Simulation summary

r²SCAN run on ordered Mg0.5Zn0.5Ir in #12 finished: Bader volume averaged over Mg sites = 5.1 Å3, Bader volume averaged over Ir sites = 20.2 Å3, Bader volume averaged over Zn sites = 12.3 Å3
r²SCAN+rVV10 run on MgSrBaSbAs in #36 finished: Bader volume averaged over Ba sites = 29.2 Å3, Bader volume averaged over Sr sites = 22.6 Å3, Bader volume averaged over Mg sites = 8.0 Å3, Bader volume averaged over Sb sites = 60.7 Å3, Bader volume averaged over As sites = 45.4 Å3
r²SCAN run on In2Pd2Sc in #166 finished: Bader volume averaged over Sc sites = 11.4 Å3, Bader volume averaged over Pd sites = 20.7 Å3, Bader volume averaged over In sites = 20.1 Å3
r²SCAN run on FeTi10As5 in #97 finished: Bader volume averaged over Ti sites = 11.6 Å3, Bader volume averaged over Fe sites = 17.6 Å3, Bader volume averaged over As sites = 22.6 Å3
r²SCAN run on IrLaGeN in #129 finished: Bader volume averaged over La sites = 20.7 Å3, Bader volume averaged over Ir sites = 20.3 Å3, Bader volume averaged over Ge sites = 12.2 Å3, Bader volume averaged over N sites = 16.6 Å3
r²SCAN run on Ru2InSi in P4/mmm finished: Bader volume averaged over Ru sites = 16.4 Å3, Bader volume averaged over In sites = 14.9 Å3, Bader volume averaged over Si sites = 9.8 Å3
r²SCAN run on TiNiSrS3 in #11 finished: Bader volume averaged over Sr sites = 18.1 Å3, Bader volume averaged over Ni sites = 11.7 Å3, Bader volume averaged over Ti sites = 9.4 Å3, Bader volume averaged over S sites = 24.8 Å3
r²SCAN run on In2Au3Ag6 in #12 finished: Bader volume averaged over Ag sites = 17.0 Å3, Bader volume averaged over Au sites = 20.8 Å3, Bader volume averaged over In sites = 17.0 Å3
r²SCAN run on Au2K3 in #71 finished: Bader volume averaged over K sites = 24.7 Å3, Bader volume averaged over Au sites = 49.5 Å3
r²SCAN run on BiSn3Zn4Ba2 in #115 finished: Bader volume averaged over Ba sites = 28.1 Å3, Bader volume averaged over Zn sites = 19.8 Å3, Bader volume averaged over Sn sites = 31.7 Å3, Bader volume averaged over Bi sites = 33.2 Å3
r²SCAN run on Zn2Rb2Si8O19 in #5 finished: Bader volume averaged over Rb sites = 24.9 Å3, Bader volume averaged over Zn sites = 10.9 Å3, Bader volume averaged over Si sites = 2.7 Å3, Bader volume averaged over O sites = 17.5 Å3
r²SCAN run on Zn9NiMn2 in #2 finished: Bader volume averaged over Mn sites = 12.7 Å3, Bader volume averaged over Ni sites = 13.6 Å3, Bader volume averaged over Zn sites = 13.8 Å3
r²SCAN run on AuYSi3 in #10 finished: Bader volume averaged over Y sites = 15.4 Å3, Bader volume averaged over Au sites = 24.7 Å3, Bader volume averaged over Si sites = 17.8 Å3
r²SCAN run on NiMnLaC2 in #119 finished: Bader volume averaged over La sites = 19.8 Å3, Bader volume averaged over Mn sites = 9.0 Å3, Bader volume averaged over Ni sites = 9.6 Å3, Bader volume averaged over C sites = 11.8 Å3
r²SCAN run on WCa3N3 in #176 finished: Bader volume averaged over Ca sites = 14.2 Å3, Bader volume averaged over W sites = 22.9 Å3, Bader volume averaged over N sites = 19.4 Å3
r²SCAN+rVV10 run on NH4NaSO4·2H2O in P212121 finished: Bader volume averaged over Na sites = 8.4 Å3, Bader volume averaged over N sites = 16.6 Å3, Bader volume averaged over H sites = 2.1 Å3, Bader volume averaged over S sites = 3.6 Å3, Bader volume averaged over O sites = 18.3 Å3
r²SCAN run on Ni12Fe3V in #123 finished: Bader volume averaged over V sites = 9.0 Å3, Bader volume averaged over Fe sites = 10.1 Å3, Bader volume averaged over Ni sites = 11.2 Å3
r²SCAN run on La2Al3Sn in Pmm2 finished: Bader volume averaged over La sites = 25.2 Å3, Bader volume averaged over Al sites = 23.0 Å3, Bader volume averaged over Sn sites = 38.2 Å3
r²SCAN run on NiSi64 in R-3m finished: Bader volume averaged over Ni sites = 13.8 Å3, Bader volume averaged over Si sites = 20.0 Å3
r²SCAN+rVV10 run on HAsO3 in #14 finished: Bader volume averaged over H sites = 1.7 Å3, Bader volume averaged over As sites = 7.0 Å3, Bader volume averaged over O sites = 15.9 Å3
r²SCAN run on UScS3 in #63 finished: Bader volume averaged over Sc sites = 10.1 Å3, Bader volume averaged over U sites = 20.2 Å3, Bader volume averaged over S sites = 25.2 Å3
r²SCAN+rVV10 run on C16H13AuCl4N2 in #7 finished: Bader volume averaged over N sites = 13.6 Å3, Bader volume averaged over H sites = 6.0 Å3, Bader volume averaged over Au sites = 19.3 Å3, Bader volume averaged over C sites = 10.7 Å3, Bader volume averaged over Cl sites = 31.8 Å3
r²SCAN+rVV10 run on ordered BiOI0.5Cl0.5 in #99 finished: Bader volume averaged over Bi sites = 18.9 Å3, Bader volume averaged over O sites = 12.1 Å3, Bader volume averaged over I sites = 39.4 Å3, Bader volume averaged over Cl sites = 27.9 Å3
r²SCAN run on triplite-type Cd2PO4F finished: Bader volume averaged over Cd sites = 14.7 Å3, Bader volume averaged over P sites = 2.8 Å3, Bader volume averaged over O sites = 14.9 Å3, Bader volume averaged over F sites = 13.7 Å3